Calculated properties

1. wurtzite GaN containing 16.7 at.% gadolinium relative to total cations, (0001) film, ε_xx = ε_yy = -3%, single SQS cell (Ga₄₀Gd₈N₄₈), single ferroelectric domain: r2SCAN+rVV10 frozen-ion piezoelectric stress coefficient e33 -1.04 C/m2, piezoelectric tensor component e33, internal-displacement contribution 1.58 C/m2, frozen-ion elastic constant C33 425 GPa
2. wurtzite Ga₀.₇₅Sc₀.₂₅N containing 33.3 at.% aluminum relative to total cations, no applied stress, one SQS realization with cell contents Ga₂₀Al₁₆Sc₁₂N₄₈: HSE06 (remark: not checked against measurements) clamped static relative permittivity perpendicular to the c axis 9.53, static dielectric tensor component ε_33 at fixed strain 12.07
3. pseudomorphic Co on Rh(110), 1 monolayer: r2SCAN+rVV10 (remark: the slab's magnetism may be an artefact) work function (WF) 4.53 eV, d_min(first layer–Rh_sub) 2.47 Å, Bader charge q per atom, first atomic layer 0.33 e, layer-resolved Hirshfeld spin moment per atom of the top layer, absolute value 2.21 Bohr magnetons, d-band center (ε_d) of the topmost layer relative to E_F -1.73 eV
4. the gas-phase reaction [Ca(Me-amd)2]2 → 2 Ca(Me-amd)2, Me-amd: N,N'-dimethylacetamidinato: PBE0-D3(BJ) (remark: not checked against measurements) dissociation enthalpy (T = 298 K) 176.0 kJ/mol, reaction entropy at 298 K and 1 bar 187 J/(mol K)